formula & space group & theory & net magnetic moment μ [μB/atom] \\
\hline
tetragonal V-Ni-Pd compound V$_{5}$Ni$_{4}$Pd & P4/mmm & r2SCAN & 0.0 \\
orthorhombic Mn-Pt-Zn compound Mn$_{3}$Pt$_{4}$Zn & Pmmm & r2SCAN & 0.6 \\
orthorhombic La-Ni-Os compound LaNiOs & Imma & r2SCAN & 0.0 \\
orthorhombic iron(III) tantalate & Cmm2 & r2SCAN+U & 0.3 \\
monoclinic yttrium vanadium tungsten oxide YVW$_{2}$O$_{8}$ & P2/c & r2SCAN+U & 0.3 \\
monoclinic potassium plutonium oxide K$_{2}$Pu$_{3}$O$_{6}$ & C2/m & r2SCAN & 1.3 \\
Cl$_{6}$CoMnTl$_{2}$ & #2 & r2SCAN+U & 0.2 \\
Ra2VCl6 & P21/c & r2SCAN+U+rVV10 & 0.0 \\
monoclinic Cr-Pd-Au compound Cr$_{2}$Pd$_{4}$Au$_{3}$ & C2/m & r2SCAN & 0.0 \\
Hf2Fe3Sn & P63/mmc & r2SCAN & 0.0 \\
Rb3ScCr2S6 & C2/m & r2SCAN & 0.5 \\
CsGaS$_{4}$U & #11 & r2SCAN+rVV10 & 0.0 \\
CeSiI & P-3m1 & r2SCAN+rVV10 & 0.0 \\
tetragonal lanthanum yttrium cobalt silicide LaYCo$_{2}$Si$_{2}$ & P4mm & r2SCAN & 0.0 \\
Mn4GeSe8 & F-43m & r2SCAN & 1.2 \\
tetragonal Eu$_{2}$Ba$_{2}$SbAsO & I4mm & r2SCAN+rVV10 & 2.0 \\